According to HSE06 on r²SCAN+rVV10 geometries, a (111)-oriented SrTiO3/BaTiO3 perovskite superlattice (period of 2 + 2 cation planes, relaxed to zero stress) (remark: not checked against measurements) has an energy relative to 0.5 perovskite SrTiO3 + 0.5 perovskite BaTiO3 of 29.2 meV per formula unit.